Calculated properties

We ran MACE-MPA-0 (machine-learned potential) on HfMnFe6Al4 [C2/m] (remark: doubtful: the cell and its end members may not have kept one structure) and found that its ΔH_mix relative to MnFe3Al2 (Cmmm) and HfFe3Al2 (Cmmm) is 11.22 meV/atom.